{"compound": "Mo3Ta on top of amorphous HfO2", "method": "r²SCAN with HSE06 band edges", "remark": "a learned potential made the glass; doubtful", "Schottky barrier Φ_p [eV]": 3.99}
{"compound": "amorphous Sc0.7Si0.3O1.65/GaN insulator-semiconductor interface", "method": "r²SCAN with hybrid band edges", "remark": "a learned potential made the glass", "valence-edge offset (barrier for holes) [eV]": 0.923}
{"compound": "Be3Ru on top of amorphous HfO2", "method": "r²SCAN with HSE06 band edges", "remark": "a learned potential made the glass; doubtful", "Schottky barrier Φ_p [eV]": 4.27}
{"compound": "HfTe2/PbI2 monolayer contact", "method": "r²SCAN+rVV10 with HSE06 band edges", "remark": "this method failed a lab check: a barrier's change between two contacts, against spectra", "Schottky barrier Φ_p [eV]": 1.93}
{"compound": "Ta3Ba on top of amorphous HfO2", "method": "r²SCAN with HSE06 band edges", "remark": "a learned potential made the glass; doubtful", "Schottky barrier Φ_p [eV]": 4.66}
{"compound": "MoNb on top of amorphous ZrO2", "method": "r²SCAN with HSE06 band edges", "remark": "a learned potential made the glass; doubtful", "Schottky barrier Φ_p [eV]": 3.98}
{"compound": "TiTl on top of amorphous SiO2", "method": "r²SCAN with HSE06 band edges", "remark": "a learned potential made the glass; doubtful", "Schottky barrier Φ_p [eV]": 5.28}
{"compound": "amorphous Al0.9Nb0.1O1.6/GaN insulator-semiconductor interface", "method": "r²SCAN with hybrid band edges", "remark": "a learned potential made the glass", "valence-edge offset (barrier for holes) [eV]": 1.33}
{"compound": "amorphous P2Sr2O7 on 4H-SiC", "method": "r²SCAN with hybrid band edges", "remark": "a learned potential made the glass", "valence-edge offset (barrier for holes) [eV]": 2.52}
{"compound": "amorphous Mg2Nb2O7/GaN insulator-semiconductor interface", "method": "r²SCAN with hybrid band edges", "remark": "a learned potential made the glass", "valence-edge offset (barrier for holes) [eV]": 1.49}
{"compound": "Hf3Ru on top of amorphous HfSiO4", "method": "r²SCAN with HSE06 band edges", "remark": "a learned potential made the glass; doubtful", "Schottky barrier Φ_p [eV]": 4.84}
{"compound": "Ca3Zr on top of amorphous ZrO2", "method": "r²SCAN with HSE06 band edges", "remark": "a learned potential made the glass; doubtful", "Schottky barrier Φ_p [eV]": 4.33}